When ordered Mg0.5Zn0.5O in R-3m is calculated with r2SCAN, the electron DOS mass is 0.30 m_0, the effective electron mass mn* in the direction of lowest mass is 0.30 m_0, the electron effective mass in the heaviest direction is 0.31 m_0, the CB to CB+1 separation ΔE at the CBM k-point is 4.03 eV, the valence-band DOS effective mass is 4.05 m_0 and the hole effective mass in the lightest direction is 2.01 m_0.
When PbInSeBr in R3m is calculated with r2SCAN+rVV10, the calculated smallest direct gap is 0.59 eV.
We ran r2SCAN on MgAlGe in P4/nmm and found that its ΔEf is -0.06 eV atom⁻¹.
When LiTlCdO3 in C2/m is calculated with r2SCAN, of the electrons alone, the refr. index is 2.330 and the Δn is 0.143.